Si(110), with one H on each top Si atom, etch step (*Si)(*SiH)SiCl2 → the surface without it + SiCl2(g) (SiCl2 leaving; once the site has reacted with 1 HCl), 1.25 nm² cell
functional: r2SCAN+rVV10
remark: so low a frequency is only rough
TS imag. freq. (lower limit): 127 cm^-1

α-cristobalite SiO2(101) with 4.9 single silanols per nm², etch step (*O)3Si(SH) + HF(g) + H2O(g) → (*O)3SiF + H2O(g) + H2S(g) (HF replacing SH, with H2O as the proton's relay), 1.63 nm² cell
functional: r2SCAN+rVV10
TS imag. freq. (lower limit): 223 cm^-1

Si3N4 (amorphous, surface NH2: 4.3 nm⁻², surface NH: 4.3 nm⁻²), etch step (*N)2SiF2 + HF(g) → (*N)SiF3 + *NH (HF breaking the Si-N back bond, with a neighbouring group of the surface as the proton's relay; once the site has reacted with 1 HF; the site also has a dative bond to *NH), at the Si that starts bonded to F at 1.64, F at 1.68, N at 1.86, N at 1.96 and N at 1.97 Å, whose 1.86 Å bond breaks, 1.16 nm² cell
functional: r2SCAN+rVV10
remark: one patch of a glass that a learned potential made; one site of one small amorphous model; the surface is metastable, as it has a lower form; so low a frequency is only rough
TS imag. freq. (lower limit): 132 cm^-1